1. CdPbAs2 in I-42d, no. 122: PET-MAD-S 1.6 (machine-learned potential) second-order elastic constant C44 27.10 GPa, Poisson's ratio νH in the Hill approximation 0.326, isotropic aggregate VP 3.407 km s⁻¹, polycrystalline transverse sound velocity 1.730 km s⁻¹, θD^el 186.0 K
2. Ta4Pt3 in P6/mmm, no. 191: MACE-MPA-0 (machine-learned potential) second-order elastic constant C44 58.09 GPa, Poisson's ratio νH in the Hill approximation 0.334, isotropic aggregate VP 4.574 km s⁻¹, polycrystalline transverse sound velocity 2.285 km s⁻¹, θD^el 298.1 K
3. Mn4CuC2As in P-6m2, no. 187: PET-OMat-S (machine-learned potential) second-order elastic constant C44 46.06 GPa, Poisson's ratio νH in the Hill approximation 0.354, isotropic aggregate VP 5.675 km s⁻¹, polycrystalline transverse sound velocity 2.695 km s⁻¹, θD^el 403.8 K
4. Sr2RhFeSi2 in P-4m2, no. 115: SevenNet-l3i5 (machine-learned potential) second-order elastic constant C44 0.33 GPa, Poisson's ratio νH in the Hill approximation 0.214
5. NbW4V5 in P4/mmm: PET-OMat-S (machine-learned potential) second-order elastic constant C44 27.41 GPa, Poisson's ratio νH in the Hill approximation 0.409, isotropic aggregate VP 4.759 km s⁻¹, polycrystalline transverse sound velocity 1.867 km s⁻¹, θD^el 256.0 K
6. CdHg3Zn4Se8 in P3m1, no. 156: SevenNet-0 (machine-learned potential) second-order elastic constant C44 11.82 GPa, Poisson's ratio νH in the Hill approximation 0.365, isotropic aggregate VP 3.283 km s⁻¹, polycrystalline transverse sound velocity 1.513 km s⁻¹, θD^el 169.2 K
7. Sc3IrO6 in R-3, no. 148: SevenNet-l3i5 (machine-learned potential) second-order elastic constant C44 55.25 GPa, Poisson's ratio νH in the Hill approximation 0.363, isotropic aggregate VP 6.587 km s⁻¹, polycrystalline transverse sound velocity 3.057 km s⁻¹, θD^el 445.9 K
8. Ba4Hf3O10 in I4/mmm, no. 139: MACE-MPA-0 (machine-learned potential) second-order elastic constant C44 62.68 GPa, Poisson's ratio νH in the Hill approximation 0.266, isotropic aggregate VP 5.527 km s⁻¹, polycrystalline transverse sound velocity 3.122 km s⁻¹, θD^el 411.9 K